Simulation summary

Y3Sc2Ga3O12 in P31m; r2SCAN meta-GGA; particle flatness (Wulff model) 1; mean specific surface energy of the Wulff polyhedron 1.19 J/m2; formation energy of a 5 nm nanoparticle -3.068 eV atom⁻¹
DyGaO3 in P63cm; r2SCAN meta-GGA; particle flatness (Wulff model) 1; mean specific surface energy of the Wulff polyhedron 1.12 J/m2; formation energy of a 5 nm nanoparticle -2.898 eV atom⁻¹
MnK6Se4 in P63mc, No. 186; r²SCAN+rVV10; particle flatness (Wulff model) 1; mean specific surface energy of the Wulff polyhedron 0.37 J/m2
Pb2Cu5Ni10V3 in Amm2, No. 38; r2SCAN meta-GGA; particle flatness (Wulff model) 9.43; area fraction of the dominant facet family in the Wulff shape 83 %; mean specific surface energy of the Wulff polyhedron 0.50 J/m2; Wulff crystal sphericity 0.46